Calculated properties

Calculations on epsilon-InNi in P6/mmm (no grain boundaries, completely diffuse surface scattering, orientation average) with RPBE + a Boltzmann size-effect model (remark: not checked against measurements; its bulk resistivity comes from a calculation that missed its lab check) yield a resistivity of a 5 nm wide square wire at 295 K of 76.8 uOhm cm, a resistivity of a 10 nm wide square wire at 295 K of 48.9 uOhm cm, a resistivity of a 20 nm wide square wire at 295 K of 34.4 uOhm cm and a resistivity of a 50 nm wide square wire at 295 K of 25.5 uOhm cm.
Calculations on the reaction O-[C5H13O2Si]* + HfCp(NMe2)3 → O-Hf(C5H5)(NMe2)2* + [C5H13O2Si]NMe2 (HfCp(NMe2)3 = (cyclopentadienyl)tris(dimethylamido)hafnium) at a full inhibitor layer of trimethoxy(propyl)silane (bound by Si(nPr)(OMe)3 + H* → SiC5H13O2* + CH4O; 2.8 per nm²), less one molecule per cell, on amorphous SiO2 with 4.1 OH per nm² (1.45 nm² cell) with r2SCAN+rVV10 (remark: an unconfirmed saddle; one patch of a glass that a learned potential made; the slab has a lower form) yield a reacting Si–N bond distance at the saddle point of 1.77 Å, a reacting Hf–O bond distance at the saddle point of 3.20 Å, a reacting Si–O bond distance at the saddle point of 2.46 Å and a reacting Hf–N bond distance at the saddle point of 2.48 Å.